Sc<sub>3</sub>TaO in Pm-3m, #221 by r2SCAN+D3(BJ) => energy of formation -1.14 eV/atom